DFT results

formula	symmetry	system	method	remark	result
tetragonal MoPd₄	I4/m	-	BEEF-vdW	-	density of states within about 0.4 eV of the Fermi level 0.806 states/eV per atom
Zr2ZnIn	Pmmm	(110) surface, 5.0 Å film	r²SCAN	-	surface energy 1.5 J/m2
cubic perovskite strontium ferrate(IV)	Pm3̄m	Zn at the Fe position, 1 of 8 replaced	PBEsol+DMFT	-	largest lasting moment of a d shell in the paramagnet 3.654 μB; largest instantaneous moment of a d shell 3.829 μB
orthorhombic La₅Si₂Sb	Fmmm	-	r²SCAN	-	density of states within about 0.4 eV of the Fermi level 1.097 states/eV per atom
Hf2VCN2	P3m1	Zr substituting for Hf (next to 6 N), 1 in 8	r²SCAN+SOC	doubtful: the cells may differ in a second way, such as a distortion that only some of them made, so their differences needn't come from the stated change	density of states within about 0.4 eV of the Fermi level 0.358 states/eV per atom
Co9B2Ge4	I-42m	neutral Co interstitial, 30-atom cell	HISS	-	density of states within about 0.4 eV of the Fermi level 0.146 states/eV per atom; spin polarisation near the Fermi level 19.09 %; net spin moment of the cell 21 μB; largest spin moment on one atom 1.672 μB
monoclinic zirconium trisulfide	P2₁/m	Al at the Zr position, 1 of 8 replaced	GGA-PBEsol	-	net spin moment of the cell 1 μB; largest spin moment on one atom 0.241 μB
tetragonal LaMnRuP₂(100) slab	I4̄m2	film 8.0 angstroms in thickness	HSE	doubtful: it includes the strain energy of another functional's geometry	surface energy 0.7 J/m2
tetragonal NbMo₈	I4/mmm	neutral interstitial C atom, 27-site supercell, μ_Nb at the Nb-rich limit	SevenNet-l3i5 (machine-learned potential)	-	formation energy 0.5 eV
cubic Ta₆AlGe	Pm3̄	neutral interstitial C atom, 32 atoms per supercell, pure elements as reference	rev-vdW-DF2	doubtful: it includes the strain energy of another functional's geometry	formation energy 0.8 eV
Si6Ge5Sn	Pm	Al substituting for Si (site 4 of 6), 1 in 24	GGA-PBEsol	-	substitution energy 0.6 eV
monoclinic TiSnS₃Se	Pm	2D sheet, 1L nanosheet	HISS	doubtful: the step to a band edge, which was taken from another method's bands, may not hold here	ionization energy 6.8 eV